| formula | space group | case | functional | result |
|---|---|---|---|---|
| ScCu2InO4 | C2/m | -4.5% biaxial strain in the (010) plane | SevenNet-l3i5 (machine-learned potential) | strain energy 48.49 meV per atom; direction-averaged in-plane stress σ_ip (positive for tension) -12.98 GPa |
| MgO2Zn | No. 8 | +1.5% uniaxial deformation along [100] | PET-OMAD-S (machine-learned potential) | strain energy 0.950 meV per atom; uniaxial stress σ (positive in tension) 1.751 GPa |
| InNbO2S2 | No. 4 | +1.6% biaxial strain in (001), no Poisson relaxation | PBEsol | strain energy 4.298 meV per atom; direction-averaged in-plane stress σ_ip (positive for tension) 2.899 GPa |
| Ag3Cu3Sn2 | No. 25 | (001)-plane biaxial strain: -3% | PBEsol | strain energy 10.12 meV per atom; direction-averaged in-plane stress σ_ip (positive for tension) -3.343 GPa |
| silica | No. 9 | -4.5% [100] uniaxial strain, lateral dimensions fixed | PET-OMAD-S (machine-learned potential) | strain energy 5.400 meV per atom; uniaxial stress σ (positive in tension) -2.524 GPa |
| AlTaO4 | Cmc21 | +1.5% biaxial strain in the (001) plane | PET-OMat-S (machine-learned potential) | strain energy 4.930 meV per atom; direction-averaged in-plane stress σ_ip (positive for tension) 4.385 GPa |
| CoIrMoNi | No. 47 | shear strain of +3% between the [100] and [001] directions | MACE-MPA-0 (machine-learned potential) | strain energy 4.664 meV per atom; shear stress 3.876 GPa |
| Mo2W | No. 69 | (100)-plane biaxial strain: -2% | CHGNet 0.3.0 (machine-learned potential) | strain energy 10.08 meV per atom; direction-averaged in-plane stress σ_ip (positive for tension) -5.055 GPa |
| AlAs2Ga5P4 | No. 8 | (100)-plane biaxial strain: -1.5% | PET-OMat-S+D3(BJ) (machine-learned potential) | strain energy 3.822 meV per atom; direction-averaged in-plane stress σ_ip (positive for tension) -1.955 GPa |
| aluminum nitride | - | +1% uniaxial deformation along [11-20] | MEAM (force field) | strain energy 0.557 meV per atom; uniaxial stress σ (positive in tension) 1.506 GPa |
| zinc metastannate | No. 13 | (001)-plane biaxial strain: -2% | MACE-MPA-0+D3(BJ) (machine-learned potential) | strain energy 6.836 meV per atom; direction-averaged in-plane stress σ_ip (positive for tension) -4.901 GPa |
| Dion–Jacobson layered perovskite CsLaNb2O7 | - | +2% uniaxial deformation along [100] | PBE | strain energy 3.679 meV per atom; uniaxial stress σ (positive in tension) 3.807 GPa |